First-principles data

rev-vdW-DF2 predicts that Ge2Ga2Se5 [P-3m1] has a near-Fermi-level density of states (DOS, window half-width ≈ 0.2 eV) of 0.183 states/eV per atom.
DFT (LDA) gives hafnium triselenide [P21/m] (-2% equibiaxial strain in (001)) a near-Fermi-level density of states (DOS, window half-width ≈ 0.2 eV) of 0.119 states/eV per atom.
rSCAN gives potassium hexachlororuthenate(IV) [P-3m1] a near-Fermi-level density of states (DOS, window half-width ≈ 0.2 eV) of 0.467 states/eV per atom, a spin polarization near the Fermi level of -100 % and a maximum spin magnetic moment on a single atom of 1.359 μB.
TM gives Ti2NiSi2 [P4/mbm] (on the lattice of Ti2IrSi2) a near-Fermi-level density of states (DOS, window half-width ≈ 0.2 eV) of 0.550 states/eV per atom.
DFT-PBEsol predicts that the Fe-Co-Ni compound Fe3Co3Ni [I4mm] (+2.4% (110) biaxial strain, out-of-plane dimension fixed) has a near-Fermi-level density of states (DOS, window half-width ≈ 0.2 eV) of 0.947 states/eV per atom, a spin polarization near the Fermi level of -53.77 %, a maximum spin magnetic moment on a single atom of 2.601 μB, an E_strain of 16.29 meV/atom and an average in-plane stress (σ_xx + σ_yy)/2 (tensile > 0) of 9.526 GPa.
WC predicts that Ta3SnC4 (tantalum tin carbide) [Pm] has a near-Fermi-level density of states (DOS, window half-width ≈ 0.2 eV) of 0.463 states/eV per atom.
DFT-PBEsol predicts that gamma''-NbNi3 (-1.5% equibiaxial strain in (001)) has a near-Fermi-level density of states (DOS, window half-width ≈ 0.2 eV) of 0.408 states/eV per atom, a mean carrier speed at the Fermi energy of 4.086 10⁵ m/s, an E_strain of 6.439 meV/atom and an average in-plane stress (σ_xx + σ_yy)/2 (tensile > 0) of -5.641 GPa.
DFT (LDA) gives CuBrI [Cmc21] (at p = 4 GPa) a near-Fermi-level density of states (DOS, window half-width ≈ 0.2 eV) of 1.199 states/eV per atom.
DFT (LDA) gives Hf4MgN2Te [P-6m2] a near-Fermi-level density of states (DOS, window half-width ≈ 0.2 eV) of 0.478 states/eV per atom.
OFR2 predicts that calcium iridate [P6322] (+0.5% equibiaxial strain in (0001)) has a near-Fermi-level density of states (DOS, window half-width ≈ 0.2 eV) of 0.561 states/eV per atom, an E_strain of 0.520 meV/atom and an average in-plane stress (σ_xx + σ_yy)/2 (tensile > 0) of 0.994 GPa.
DFT-PBEsol gives Y2PdGe (yttrium palladium germanide) [P21/m] a near-Fermi-level density of states (DOS, window half-width ≈ 0.2 eV) of 0.431 states/eV per atom.
DFT (r2SCAN) gives CoPtCuAl3 [Pmm2] a near-Fermi-level density of states (DOS, window half-width ≈ 0.2 eV) of 0.516 states/eV per atom, a spin polarization near the Fermi level of -39.71 % and a maximum spin magnetic moment on a single atom of 1.946 μB.
rev-vdW-DF2 predicts that the La-Ni-Al compound LaNiAl [P-6m2] has a near-Fermi-level density of states (DOS, window half-width ≈ 0.2 eV) of 0.948 states/eV per atom and a mean carrier speed at the Fermi energy of 3.589 10⁵ m/s.
LDA+SOC predicts that MoW2Se3Te3 [P3m1] has a near-Fermi-level density of states (DOS, window half-width ≈ 0.2 eV) of 0.370 states/eV per atom.
rev-vdW-DF2 gives the Pt-Ag-Ru compound PtAgRu6 [P4/mmm] (at the lattice parameters of PtAgCu6) a near-Fermi-level density of states (DOS, window half-width ≈ 0.2 eV) of 1.090 states/eV per atom.
DFT (r2SCAN) predicts that the Ti-Co-Cu compound Ti4CoCu3 [I4mm] has a near-Fermi-level density of states (DOS, window half-width ≈ 0.2 eV) of 0.791 states/eV per atom.
hybrid DFT (HSE06) predicts that Li3LuBi2 [P-3m1] has a near-Fermi-level density of states (DOS, window half-width ≈ 0.2 eV) of 0.039 states/eV per atom.
PBEsol+SOC gives the Ir-Co compound IrCo3 [C2/m] a near-Fermi-level density of states (DOS, window half-width ≈ 0.2 eV) of 1.487 states/eV per atom, a maximum spin magnetic moment on a single atom of 1.672 μB and a maximum absolute site-resolved orbital moment m_orb of 0.090 μB.
DFT (LDA) predicts that AuAgCu2In2 [P3m1] has a near-Fermi-level density of states (DOS, window half-width ≈ 0.2 eV) of 0.252 states/eV per atom.
DFT (r2SCAN) gives La2Ni4Sb2CN [C2/m] a near-Fermi-level density of states (DOS, window half-width ≈ 0.2 eV) of 0.676 states/eV per atom.
vdW-DF3-opt1 predicts that the Pt-Ni-Ag compound Pt2NiAg3 [C2/m] has a near-Fermi-level density of states (DOS, window half-width ≈ 0.2 eV) of 0.625 states/eV per atom.
WC predicts that CrNi6Sb (chromium nickel antimonide) [P4/mmm] has a near-Fermi-level density of states (DOS, window half-width ≈ 0.2 eV) of 1.041 states/eV per atom, a spin polarization near the Fermi level of 53.82 % and a maximum spin magnetic moment on a single atom of 2.258 μB.
DFT (LDA) predicts that Ba2CuO3 [Immm] (+2.4% biaxial strain in the (001) plane) has a near-Fermi-level density of states (DOS, window half-width ≈ 0.2 eV) of 0.111 states/eV per atom, an E_strain of 8.892 meV/atom and an average in-plane stress (σ_xx + σ_yy)/2 (tensile > 0) of 3.767 GPa.
DFT (r2SCAN) gives HfTiZr4Si4 [P4/m] (+1% biaxial strain in the (001) plane) a near-Fermi-level density of states (DOS, window half-width ≈ 0.2 eV) of 0.825 states/eV per atom, an E_strain of 2.926 meV/atom and an average in-plane stress (σ_xx + σ_yy)/2 (tensile > 0) of 2.617 GPa.